Calculated properties

a collision-limit estimate on r²SCAN-D4//PBE0-D3(BJ) predicts that the gas-phase reaction [ZnHI]2 → 2 ZnHI (remark: not checked against measurements) has a maximum possible log10 k∞ at 200 °C, k∞ in s⁻¹ of 9.2, a maximum possible log10 k∞ at 300 °C, k∞ in s⁻¹ of 10.5 and a maximum possible log10 k∞ at 400 °C, k∞ in s⁻¹ of 11.4. a collision-limit estimate on r²SCAN-D4//PBE0-D3(BJ) predicts that the gas-phase reaction Ni(CO)3(PMe3) → Ni(CO)3 + PMe3 (remark: not checked against measurements) has a maximum possible log10 k∞ at 200 °C, k∞ in s⁻¹ of 1.1, a maximum possible log10 k∞ at 300 °C, k∞ in s⁻¹ of 4.2 and a maximum possible log10 k∞ at 400 °C, k∞ in s⁻¹ of 6.3. a collision-limit estimate on PBE0-D3(BJ) predicts that the gas-phase reaction TiCl3(SMe) → TiCl3 + SMe (remark: not checked against measurements) has a maximum possible log10 k∞ at 200 °C, k∞ in s⁻¹ of -10.4, a maximum possible log10 k∞ at 300 °C, k∞ in s⁻¹ of -5.6 and a maximum possible log10 k∞ at 400 °C, k∞ in s⁻¹ of -2.1. a collision-limit estimate on ωB97M(2)//PBE0-D3(BJ) predicts that the gas-phase reaction InMe2(NHtBu) → InMe2 + NHtBu (remark: not checked against measurements) has a maximum possible log10 k∞ at 200 °C, k∞ in s⁻¹ of -13.5, a maximum possible log10 k∞ at 300 °C, k∞ in s⁻¹ of -7.6 and a maximum possible log10 k∞ at 400 °C, k∞ in s⁻¹ of -3.5. a collision-limit estimate on ωB97M(2)//PBE0-D3(BJ) predicts that the gas-phase reaction SiMe3(NHSiMe3) → SiMe3 + NHSiMe3 (remark: not checked against measurements) has a maximum possible log10 k∞ at 200 °C, k∞ in s⁻¹ of -33.6, a maximum possible log10 k∞ at 300 °C, k∞ in s⁻¹ of -24.2 and a maximum possible log10 k∞ at 400 °C, k∞ in s⁻¹ of -17.6. a collision-limit estimate on ωB97M(2)//PBE0-D3(BJ) predicts that the gas-phase reaction InMe2(OtBu) → InMe(OtBu) + Me (remark: not checked against measurements) has a maximum possible log10 k∞ at 200 °C, k∞ in s⁻¹ of -10.8, a maximum possible log10 k∞ at 300 °C, k∞ in s⁻¹ of -5.8 and a maximum possible log10 k∞ at 400 °C, k∞ in s⁻¹ of -2.2. a collision-limit estimate on ωB97M(2)//PBE0-D3(BJ) gives the gas-phase reaction [ZnEtCl]2 → 2 ZnEtCl (remark: not checked against measurements) a maximum possible log10 k∞ at 200 °C, k∞ in s⁻¹ of 10.6, a maximum possible log10 k∞ at 300 °C, k∞ in s⁻¹ of 12.0 and a maximum possible log10 k∞ at 400 °C, k∞ in s⁻¹ of 12.9. a collision-limit estimate on PBE0-D3(BJ) predicts that the gas-phase reaction CrBr → Cr + Br (remark: not checked against measurements) has a maximum possible log10 k∞ at 200 °C, k∞ in s⁻¹ of -20.1, a maximum possible log10 k∞ at 300 °C, k∞ in s⁻¹ of -14.1 and a maximum possible log10 k∞ at 400 °C, k∞ in s⁻¹ of -9.9. a collision-limit estimate on r²SCAN-D4//PBE0-D3(BJ) predicts that the gas-phase reaction GeCl2(PH3) → GeCl2 + PH3 (remark: not checked against measurements; at the collision or kT/h limit) has a maximum possible log10 k∞ at 400 °C, k∞ in s⁻¹ of 13.1. a collision-limit estimate on ωB97M-V//PBE0-D3(BJ) predicts that the gas-phase reaction Si(NMe2)3(OEt) → Si(NMe2)2(OEt) + NMe2 (remark: not checked against measurements) has a maximum possible log10 k∞ at 200 °C, k∞ in s⁻¹ of -26.5, a maximum possible log10 k∞ at 300 °C, k∞ in s⁻¹ of -18.3 and a maximum possible log10 k∞ at 400 °C, k∞ in s⁻¹ of -12.5. a collision-limit estimate on ωB97M(2)//PBE0-D3(BJ) predicts that the gas-phase reaction Mo(iPrCp)2H2 → Mo(iPrCp)2H + H (remark: not checked against measurements) has a maximum possible log10 k∞ at 200 °C, k∞ in s⁻¹ of -15.1, a maximum possible log10 k∞ at 300 °C, k∞ in s⁻¹ of -9.5 and a maximum possible log10 k∞ at 400 °C, k∞ in s⁻¹ of -5.6. a collision-limit estimate on ωB97M(2)//PBE0-D3(BJ) gives the gas-phase reaction CoCp(C2Me2)(CO) → CoCp(CO) + butyne (C2Me2: 2-butyne, butyne: 2-butyne) (remark: not checked against measurements; far from the other functionals) a maximum possible log10 k∞ at 200 °C, k∞ in s⁻¹ of -6.6, a maximum possible log10 k∞ at 300 °C, k∞ in s⁻¹ of -2.1 and a maximum possible log10 k∞ at 400 °C, k∞ in s⁻¹ of 1.1. a collision-limit estimate on r²SCAN-D4//PBE0-D3(BJ) gives the gas-phase reaction RhCp(CO)(N2) → RhCp(CO) + N2 (remark: not checked against measurements; the program warned about an electronic state; a ground state's spin is unsure) a maximum possible log10 k∞ at 200 °C, k∞ in s⁻¹ of 3.6, a maximum possible log10 k∞ at 300 °C, k∞ in s⁻¹ of 6.0 and a maximum possible log10 k∞ at 400 °C, k∞ in s⁻¹ of 7.7. a collision-limit estimate on CCSD(T)//PBE0-D3(BJ) predicts that the gas-phase reaction Zn(nBu)Cl → ZnCl + nBu (remark: not checked against measurements) has a maximum possible log10 k∞ at 200 °C, k∞ in s⁻¹ of -15.8, a maximum possible log10 k∞ at 300 °C, k∞ in s⁻¹ of -9.7 and a maximum possible log10 k∞ at 400 °C, k∞ in s⁻¹ of -5.5. a collision-limit estimate on r²SCAN-D4//PBE0-D3(BJ) gives the gas-phase reaction Li(C5Me5) → Li + C5Me5 (remark: not checked against measurements) a maximum possible log10 k∞ at 200 °C, k∞ in s⁻¹ of -12.8, a maximum possible log10 k∞ at 300 °C, k∞ in s⁻¹ of -7.4 and a maximum possible log10 k∞ at 400 °C, k∞ in s⁻¹ of -3.7. a collision-limit estimate on r²SCAN-D4//PBE0-D3(BJ) predicts that the gas-phase reaction LaCl2(OiPr) → LaCl2 + OiPr (remark: not checked against measurements) has a maximum possible log10 k∞ at 200 °C, k∞ in s⁻¹ of -34.1, a maximum possible log10 k∞ at 300 °C, k∞ in s⁻¹ of -24.9 and a maximum possible log10 k∞ at 400 °C, k∞ in s⁻¹ of -18.4.